Calculated properties

CdMg4O5 (I-4m2), +6.75% shear strain between [001] and [100] | GGA-PBEsol | wavenumber of the lowest-lying optical phonon at the Brillouin zone centre (negative if imaginary): 78.22 cm⁻¹ | average high-frequency dielectric constant: 3.627 | n_avg (long-wavelength limit, mean over directions): 1.905
RhCuTe4 (P2/m), at p = 8 GPa | GGA-PBEsol | wavenumber of the lowest-lying optical phonon at the Brillouin zone centre (negative if imaginary): 80.41 cm⁻¹